When a Ti-for-Al substitution next to a S-for-N substitution in wurtzite AlN (P63mc, hexagonal) (charge 0, spin 1, about C3v symmetry, nucleus: Al with 3 N at 1.85 to 1.87 Å and 1 S at 2.20 Å, 3.76 Å from the atom with the most spin, mean of 3 alike) is calculated with HSE06 (remark: the isotropic part lacks core polarization), the principal ²⁷Al hyperfine value (smallest in size) is 9.80 MHz, the principal ²⁷Al hyperfine value (middle in size) is 10.0 MHz and the principal ²⁷Al hyperfine value (largest in size) is 13.1 MHz.

We ran r2SCAN on HSE06 geometries on a Na-for-Zn substitution next to an Ag-for-Zn substitution in B4 ZnO (charge 0, spin 1, about Cs symmetry) and found that its net spin on all the Ag atoms is 0.54 electrons, its net spin on all the Na atoms is 0.00 electrons, its net spin on all the O atoms is 1.33 electrons and its net spin on all the Zn atoms is 0.14 electrons.

When an ordered monolayer of the amine C6H7N (R-NH2 → RNH2*, R = phenyl) on bare Ni(111) (3.85 molecules per nm², 2 per cell) is calculated with optB88-vdW on rev-vdW-DF2 geometries (remark: this kind of calculation missed its lab check; such changes were mostly too negative; noisy by about 0.05 eV), the change in work function on coating is -2.19 eV.

We ran r2SCAN on Zn migration by the vacancy mechanism in Mo2C (Pbcn) (on Mo's site, paired with a vacancy of Mo, axes a < c < b) (remark: not checked against measurements) and found that its solute-vacancy binding energy (positive if they attract) is 0.20 eV.

We ran PBEsol on r2SCAN geometries on substitutional V on the Cu site in amorphous Cu50Ta50 (mean over sites) (remark: not checked against measurements; a learned potential made the glass; only 1 site gave a value; sites were chosen for an easy hop of the host's atom) and found that its binding energy to a neighbouring Cu vacancy (positive if they attract) is -0.10 eV and its barrier to hop into a neighbouring Cu vacancy is 1.04 eV.

We ran PBEsol on N on B's site next to O on N's site in h-BN (P63/mmc) (at the measured lattice, charge 0, Cs symmetry) and found that its mean distance from O to 2 B neighbours (for the defect's O) is 1.384 Å and its mean distance from N to 2 N neighbours (for the defect's N) is 1.394 Å.

We ran ωB97X-D3(BJ) on the gas-phase protonolysis TS for SnH2Cl2 + H2 → SnH3Cl + HCl (singlet path) and found that its magnitude of the imaginary frequency is 1014 cm-1, its Sn-H distance (additional bond between the two reactants) is 2.08 Å, its Sn-H Mayer bond order (additional bond between the two reactants) is 0.18 and its total Hirshfeld charge on the first reactant's atoms is -0.06 e.

We ran PBEsol on a single Au adatom on Al(111) under 1.5% of biaxial compression (remark: not checked against measurements) and found that its hopping diffusion barrier in the easiest direction is 0.095 eV and its barrier for exchange with a surface atom is 0.618 eV.

When a (001)-oriented ferroelectric PbZr0.5Ti0.5O3 film (P4mm) sandwiched between short-circuited cobalt-terminated CoAl(001) electrodes (17 cation planes thick, ending in PbO, ordered alloy, CsCl-type CoAl strained to fit the film, abrupt single-domain model, at the interface that the polarization points toward) is calculated with r2SCAN+rVV10 (remark: not checked against measurements), the distance from the film's outermost cations to the electrode's first plane is 2.18 Å, the buckling of the electrode's first plane is 0.36 Å, the Bader charge of the nearer half of the electrode is 0.01 e/nm², the mean Bader charge of the film's outermost O is -1.22 e and the greatest height of the film's O beyond its outermost cations is 0.02 Å.

We ran LAK with a full core hole on r2SCAN geometries on an O atom (of a hydroxyl; neighbours Ga at 1.94 Å (which has 4 O), Zn at 2.11 Å (4 O), Zn at 2.14 Å (4 O); H at 0.974 Å; 0.97 Å from the defect) at interstitial H (charge +1; as a hydroxyl; nearest metals Ga at 2.4 Å, Zn at 2.5 Å, Zn at 2.6 Å, Ga at 2.8 Å and Ga at 3.1 Å) in amorphous GaZnO_x (Ga/Zn = 2/1) (1 eV broadening, energy scale calibrated to ZnO's measured peak) (remark: such values missed their lab check; a learned potential made the glass) and found that its onset of the O K-edge absorption (where the cross-section reaches 0.25 Mb) is 534.46 eV, its centroid of the O K-edge absorption (over 528 to 548 eV) is 539.16 eV and its peak energy of the O K-edge absorption (the only peak) is 537.4 eV.

When the ligand transfer F* + AlCl(CH3)2 → Cl* + AlF(CH3)2, which hands Cl to a top Al atom (originally bonded to 6 F; already with 1 Cl in place of as many F) on α-AlF3(01-12), six-coordinated site (1.92 nm² cell) is calculated with r2SCAN+rVV10 (remark: the ligand ends on another atom), the Cl-Al distance in the product between the atoms that were meant to bond is 4.63 Å.

We ran PBEsol on a random distribution of Ti on the Cu sublattice of Cu (Fm-3m, cubic) (12.0 per 100 lattice sites) and found that its typical distance from Ti to the nearest Ti is 2.70 Å, its typical distance from Ti to the nearest Cu is 2.55 Å and its typical distance from Cu to the nearest Cu is 2.50 Å.

When the reaction Si-O + CH3OH → Si-OCH3 + H-O of one molecule with one Si-O bond in non-crystalline Si2N2O (at one 1.64 Å bond picked as typical, with the attacked Si bonded to 1 O and 3 N, and the leaving O to 2 Si at an angle of 128° to the bond) is calculated with r2SCAN+rVV10 (remark: a learned potential made the glass; other bonds change too), the zero-point correction to the energy of the molecule beside the bond before it reacts (relative to the free gas and the empty glass) is 0.17 eV.

When 9.8 H atoms nm⁻² on initially bare Si0.5Ge0.5(100) with p(2×2) buckled dimers (1.23 nm² cell) is calculated with r2SCAN+rVV10 (remark: a rebuilt layer, which a real surface needn't reach; one random arrangement of the alloy), the number of broken back bonds in the cell is 4.

When an O vacancy near the interface of amorphous SiO2 on β-Ga2O3(010) (0.4 Å into the amorphous SiO2 from interface 1, at a site bonded to 2 Ga + 1 Si) is calculated with TASK (remark: one site in one model; not converged with the cell's size; the same calculation in HSE06 missed its lab check), the transition level above valence band of β-Ga2O3 (+2/0) is 2.41 eV.

When an adatom of Cr on free-standing monolayer 1T-HfS2 is calculated with rev-vdW-DF2 (remark: such values missed their lab check), the transition level above valence band (+2/+1) is -0.04 eV, the transition level below conduction band (+2/+1) is 1.26 eV, the transition level relative to the vacuum level (+2/+1) is -6.56 eV, the transition level above valence band (+1/0) is 0.92 eV, the transition level below conduction band (+1/0) is 0.31 eV and the transition level relative to the vacuum level (+1/0) is -5.60 eV.